At the r2SCAN level, a neutral In vacancy (site 3 of 5) in In5AlP3As3 (P1) (24-atom cell) shows a mean outward NN displacement Δr around the defect of -0.215 Å and a largest displacement magnitude among host-lattice atoms of 0.301 Å. According to PBEsol, NbIr5Ga4 (P4/mmm) has a ΔH_f of -0.5 eV atom⁻¹. At the PBEsol level, ordered Mg0.5Cd0.5Te (R3m) shows an atomic volume of 34 Å³/atom. At the PET-OMat-S (machine-learned potential) level, the (100) Mg2LaPd2 surface (I4/mmm) (6.2 Å film) shows a surface energy γ of 0.9 J m-2. At the PBEsol level, a neutral magnesium-on-platinum antisite (site 4 of 5) in Mg4Pt5Sn6 (Cm) (45-atom cell) shows a D(E) averaged from about 0.4 eV below to about 0.4 eV above E_F of 0.388 states/eV per atom. According to r2SCAN, ordered NbWS3.5Te0.5 (P3m1) (remark: doubtful: it includes the strain energy of another functional's geometry) has a ΔH_f of -0.9 eV atom⁻¹. According to HSE06, the (100) surface of TaGeSb (P4/nmm) (5.6 Å film) has a D(E) averaged from about 0.2 eV below to about 0.2 eV above E_F of 0.678 states/eV per atom. At the PBEsol level, Pt2Ni3 (Pm) shows an atomic volume of 12 Å³/atom. At the r2SCAN level, a neutral lanthanum vacancy (next to 10 Mg and 3 Pt) in Mg4La2PtCu (Amm2) (32-atom cell) shows a D(E) averaged from about 0.4 eV below to about 0.4 eV above E_F of 0.548 states/eV per atom. According to HSE03, a neutral Ru interstitial in Ba3LaRu2O9 (P63/mmc) (30-atom cell) has a total spin magnetic moment of the cell of 6 μB and a maximum site-projected spin moment of 1.121 μB. At the PET-OMAD-S (machine-learned potential) level, a neutral calcium vacancy in 6R-CaSi2 (R-3m) (24-atom cell, Si-rich) shows an E_f of 1.2 eV. At the r2SCAN level, a neutral Gd vacancy (6-fold site) in GdCo3Ga2 (P6/mmm) (36-atom cell) (remark: doubtful) shows a total spin magnetic moment of the cell of 58.78 μB.